TiNbC2 [#123], neutral boron at an interstitial site, pure-element reservoirs, 32-atom supercell
functional: PBEsol
formation energy: 2.30 eV

PdAu4In [#12], neutral vacancy on the palladium sublattice, 36-atom host supercell
functional: r2SCAN
density of states within about 0.4 eV of the Fermi level: 0.301 states/eV per atom

AuZn2Ga [#123]
functional: PBEsol
formation energy: -0.12 eV per atom

Mn2IrCo2CuAl2 [#115]
functional: PBEsol
density of states within about 0.4 eV of the Fermi level: 0.576 states/eV per atom
spin polarisation near the Fermi level: 22.64 %
largest spin moment on one atom: 3.019 μB

Rh2NiAl [#225]
functional: OFR2
calculated band gap: 0.00 eV

Sn5Ge2Si5 [#1], neutral vacancy on the silicon sublattice (next to 2 Ge, 1 Si and 1 Sn), 24-atom host supercell
functional: vdW-DF3-opt1
calculated gap between filled and empty levels: 0.000 eV

Mo5B2P [#69], substitutional gallium on the boron site, 1 out of 8
functional: LDA
density of states within about 0.4 eV of the Fermi level: 0.672 states/eV per atom

Fe3Si [Fm-3m], Au substituting for Si, 1 in 8
functional: r²SCAN+rVV10
density of states within about 0.4 eV of the Fermi level: 0.766 states/eV per atom
spin polarisation near the Fermi level: -48.04 %
net spin moment of the cell: 55.35 μB
largest spin moment on one atom: 2.696 μB